Simulation summary

r2SCAN run on orthorhombic As2 Ga3 In1 Sb2 [Amm2] finished: E_mix (ref. InGa3Sb4 and InGa3As4, both Amm2) = 33.48 meV per atom